Computed values

| formula | symmetry | case | method | remark | result |
|---|---|---|---|---|---|
| chalcopyrite MgGeP2 | - | Ca at the Mg position (Ca_Mg), 1 in 8 | r2SCAN meta-GGA | - | a-axis lattice constant 5.844 angstrom; cell length c 10.50 angstrom; average distance from the impurity site to the 4 nearest atoms 2.718 angstrom; ΔV/V (per-atom volumes) 1.905 % |
| tetragonal ZrFe4Si2 | P4_2/mnm, no. 136 | - | rMS-RPBEl | doubtful: it includes the strain energy of another functional's geometry | ΔE_f -0.4 eV atom⁻¹ |
| tetragonal Sc5IrPt4(101) | P4/mmm, no. 123 | 12.8 Å film | HSE06 hybrid DFT | doubtful | density of states within about 0.2 eV of the Fermi energy 0.372 states/eV per atom |
| MgYPt6 | P4/mmm | neutral Pt-on-Mg antisite, 32-atom cell | r2SCAN meta-GGA | - | average outward relaxation of the first-neighbor shell around the defect -0.004 angstrom; maximum host-atom displacement 0.028 angstrom |
| NbRhNi2 | Pmmn | (001) surface, 13.8 Å film | DFT (PBEsol) | - | density of states within about 0.2 eV of the Fermi energy 0.678 states/eV per atom |
| 3R-Lu2CCl2 | - | two-dimensional structure, 2 layers | r2SCAN+D3(BJ) | - | cleavage energy E_cl 0.3 J m⁻² |
| TiNb2Ge2 | P4/mbm | - | MS-PBEl | - | density of states within about 0.4 eV of the Fermi energy 0.390 states/eV per atom |
| stannite-type Cu2CoSnSe4 | - | Hg at the Cu position (Hg_Cu), 1 in 8 | DFT (PBEsol) | doubtful | total spin moment per cell 0.000 μB; largest on-site spin moment 1.785 μB |
| monoclinic InAlPSb(010) | Cc, no. 9 | 8.5 Å film | HSE06 hybrid DFT | - | calculated E_g (direct) 1.967 eV |
| scheelite SrWO4 | - | Lu at the Sr position (Lu_Sr), 10% Lu | r2SCAN meta-GGA | doubtful: differences from other cells or methods may come from unequal k-meshes, smearings or other settings | largest on-site spin moment 0.086 μB |
| tetragonal RhGa4(001) | P-42_1c, no. 114 | 6.5 Å film | r2SCAN meta-GGA | - | surface energy γ 1.1 J m⁻² |
| rhombohedral NiTeS2(11-20) | R-3m, no. 166 | 3.4 Å film | HSE06 hybrid DFT | - | calculated E_g 0.0 eV |
| Nb2Mo3 | P4/mmm | - | r2SCAN+rVV10 | - | density of states within about 0.4 eV of the Fermi energy 0.585 states/eV per atom |
| HfZr2NbN4 | R3m | (11-20) surface, 4.8 Å film | HSE06 hybrid DFT | - | density of states within about 0.2 eV of the Fermi energy 0.350 states/eV per atom |
| trigonal CoNiCu2(11-20) | P3m1, no. 156 | 6.2 Å film | r2SCAN meta-GGA | - | work function Φ 4.4 eV |
| Pb3Hf2SnO9 | P3m1 | Sb substituting for Pb (site 3 of 3), 1 in 9 | r2SCAN+rVV10 | - | substitution energy 2.6 eV |
| monoclinic CaGa4O7 | C2/c, no. 15 | - | HSE06 hybrid DFT | - | ΔE_f -2.2 eV atom⁻¹ |
| tetragonal MoPd6Al | P4/mmm, no. 123 | Pb at the Al position (Pb_Al), 1 in 4 | r2SCAN meta-GGA | doubtful: it includes the strain energy of another functional's geometry | substitution energy 1.7 eV |
| orthorhombic EuF3 | - | - | MVS | - | net magnetization 1.5 μB/atom |
| cubic Y2PdGa | Fm-3m, no. 225 | neutral antisite Pd on the Ga sublattice (Pd_Ga), 32-atom cell | r2SCAN+SOC | - | density of states within about 0.4 eV of the Fermi energy 0.552 states/eV per atom |
| monoclinic MgAg2SiTe2S2 | C2, no. 5 | - | r2SCAN meta-GGA | - | avg. distance from Te to its 4 NNs 2.736 angstrom; avg. distance from S to its 4 NNs 2.439 angstrom |
| orthorhombic SnZrS3(010) | Pnma, no. 62 | 5.5 Å film | HISS | - | electron affinity (EA) 3.9 eV |
| monoclinic Sr2SnSbP | Cm, no. 8 | - | r2SCAN meta-GGA | - | ΔE_f -0.9 eV atom⁻¹ |
| monoclinic BaZn2SiGeO7 | P2_1/m, no. 11 | - | DFT (PBEsol) | - | volume per atom 15 Å³ per atom |
| triclinic Zn2Sn2PBi2Sb | P1, no. 1 | - | DFT (PBEsol) | - | density of states within about 0.4 eV of the Fermi energy 0.098 states/eV per atom; excess enthalpy over a mechanical mixture of C2 Zn2Sn2PSb3 and C2 Zn2Sn2PBi3 -0.722 meV per atom |
| orthorhombic TaFeAs | Pnma, no. 62 | Mo at the Ta position (Mo_Ta), 1 in 8 | DFT-LDA | doubtful: it includes the strain energy of another functional's geometry | substitution energy 0.8 eV |
| CuPt-ordered InGaSb2 | R3m | - | PET-OMAD-S (machine-learned potential) | - | volume per atom 32 Å³ per atom |
| cubic CoPtSi(110) | F-43m, no. 216 | 9.6 Å film | r2SCAN meta-GGA | - | density of states within about 0.2 eV of the Fermi energy 0.610 states/eV per atom |
| Ir2P3N | P21 | - | r2SCAN meta-GGA | - | hole eff. mass (directional harmonic avg.) 0.297 m_e; excess enthalpy over a mechanical mixture of P21/c IrN2 and P21/c IrP2 128.5 meV per atom |
| tetragonal Pt3Cu2(110) | P4/m, no. 83 | 4.3 Å film | HSE06 hybrid DFT | - | work function Φ 5.0 eV |
| rhombohedral RbNaLiAsCl6 | R3, no. 146 | - | r2SCAN meta-GGA | - | ΔE_f -1.6 eV atom⁻¹ |
| Mg2CuAl | - | thin film exposing the (0001) face, about 13 Å thick (on the ordered crystal's own axes), with Ca for the outermost Mg | r2SCAN meta-GGA | - | density of states within about 0.2 eV of the Fermi energy 0.492 states/eV per atom |